Computed values

Rb2BaPtO4 (I-4m2) was studied in PBEsol, where its density of states N(E) averaged over approximately E$_F$ ± 0.2 eV equals 1.353 states/eV per atom, its Hill shear modulus equals 21.78 GPa, its isotropic Young's modulus in the Voigt–Reuss–Hill (VRH) scheme equals 58.08 GPa, its stiffness matrix element C11 equals 116.2 GPa, its stiffness matrix element C12 equals 82.32 GPa and its stiffness matrix element C13 equals 23.39 GPa.

HfZn$_7$ (#225) was studied in rev-vdW-DF2, where its density of states N(E) averaged over approximately E$_F$ ± 0.2 eV equals 0.634 states/eV per atom.

Within PBEsol, IrPt$_2$Cu (#47) is found to have a density of states N(E) averaged over approximately E$_F$ ± 0.2 eV of 1.102 states/eV per atom and an avg. Fermi velocity v$_F$ of 2.828 10⁵ m/s.

Ru$_3$Rh (#25) was studied in OFR2, where its density of states N(E) averaged over approximately E$_F$ ± 0.2 eV equals 0.893 states/eV per atom and its avg. Fermi velocity v$_F$ equals 5.061 10⁵ m/s.

Within PBEsol, Hf$_2$Ge (#140) ((001)-plane biaxial strain: -3%, cell clamped out of plane) is found to have a density of states N(E) averaged over approximately E$_F$ ± 0.2 eV of 0.441 states/eV per atom, an energy difference ΔE with respect to the unstrained lattice of 39.31 meV/atom and an avg. in-plane stress (+ = tension) of -11.82 GPa.

Within HISS+SOC, PtPdSi (P4/nmm) is found to have a density of states N(E) averaged over approximately E$_F$ ± 0.2 eV of 0.084 states/eV per atom.

Sc$_2$Co$_2$MnFeGe$_4$ (#21) was studied in SCAN (remark: not the ground state), where its density of states N(E) averaged over approximately E$_F$ ± 0.2 eV equals 0.472 states/eV per atom, its near-E$_F$ spin polarization equals -0.75 % and its maximum spin magnetic moment on a single atom equals 3.395 μB.

Zr2BS (P63/mmc) was studied in LDA, where its density of states N(E) averaged over approximately E$_F$ ± 0.2 eV equals 0.455 states/eV per atom.